First-principles data

We ran GGA-PBEsol on Se<sub>i</sub> (q = 0) in trigonal Se [P3<sub>2</sub>21, no. 154] (pure-element reservoirs, 27-atom supercell) (remark: doubtful) and found that its formation enthalpy is 2.04 eV.
We ran GGA-PBEsol on a (100)-oriented Cu<sub>4</sub>Al<sub>3</sub> surface [C2/m, no. 12] (film thickness 12.7 Å) and found that its density of states N(E) averaged over approximately E<sub>F</sub> ± 0.2 eV is 0.286 states/eV per atom.
We ran GGA-PBEsol on In substituting for Ti in Sr2TiFeO6 [P4/mmm] (1 in 4) and found that its length of lattice vector a is 3.878 Å, its c-axis length is 7.699 Å, its average of the 6 shortest interatomic distances from the doping site is 2.089 Å and its relative variation of the volume per atom is 2.360 %.
When V<sub>Nb</sub> (q = 0) in TaNb<sub>2</sub>Al<sub>9</sub> [Immm, no. 71] (pure-element reservoirs, 36-atom supercell) is calculated with r²SCAN, the formation enthalpy is 2.85 eV.
When a (10-10)-oriented HfZr<sub>2</sub>N<sub>3</sub> surface [P-3m1, no. 164] (film thickness 11.1 Å) is calculated with r2SCAN+SOC, the density of states N(E) averaged over approximately E<sub>F</sub> ± 0.2 eV is 0.334 states/eV per atom.
When a (100)-oriented CaFe<sub>2</sub>PAs surface [I4mm, no. 107] (film thickness 7.7 Å) is calculated with GGA-PBEsol (remark: doubtful), the density of states N(E) averaged over approximately E<sub>F</sub> ± 0.2 eV is 0.863 states/eV per atom.
We ran GGA-PBEsol on a neutral Si vacancy (site 5 of 9) in GeSi9 [R3m] (40-atom cell) and found that its mean radial displacement of the defect's first coordination shell (positive outward) is -0.162 Å and its maximum atomic displacement in the host lattice is 0.524 Å.
When Se<sub>S</sub> in Be<sub>5</sub>O<sub>4</sub>S [R3m, no. 160] (substituted fraction x = 1/4) is calculated with HSE, the theoretical widest gap in the density of states around E<sub>F</sub> is 1.284 eV and the theoretical HOMO-LUMO energy gap ΔE<sub>HL</sub> is 1.284 eV.
We ran GGA-PBEsol on a (100)-oriented Hf<sub>2</sub>CN surface [C2/m, no. 12] (film thickness 14.6 Å) and found that its WF is 3.24 eV.
When unstrained HfSe2 (P-3m1) is measured, a = 3.75, c = 6.16 Å (X-ray diffraction). We ran PBE+D3(BJ) on HfSe<sub>2</sub> [P-3m1, no. 164] (with -0.75% equibiaxial strain applied parallel to (0001)) and found that its length of lattice vector a is 3.687 Å and its c-axis length is 6.095 Å.
When a sheet of O1-CoO<sub>2</sub> [P-3m1, no. 164] (3-layer) is calculated with PBE+D3(BJ), the WF is 7.65 eV.
When MoB<sub>4</sub> [Immm, no. 71] is calculated with PET-OMat-S (machine-learned potential) (remark: without LO-TO splitting), the highest phonon wavenumber at q = 0 (without LO–TO splitting) is 824 cm⁻¹.